DFT results

PbBOF3 in P21/c was studied in r²SCAN+rVV10 shifted to the HSE06 gap, where its onset of direct absorption at 1 per μm equals 6.77 eV, its theoretical onset above band gap equals 0.43 eV, its onset of direct absorption at 10 per μm equals 6.95 eV, its direct absorption at 589 nm equals 0.00 per μm and its efficiency of an ideal solar cell 0.5 μm thick by direct absorption equals 0.0 %.

SrNi2P4 in Fddd was studied in r2SCAN, where its states at the Fermi level per eV per atom of its element (Sr 4d) equals 0.14, its states at the Fermi level per eV per atom of its element (Ni 3d) equals 0.53 and its states at the Fermi level per eV per atom of its element (P 3p) equals 0.23.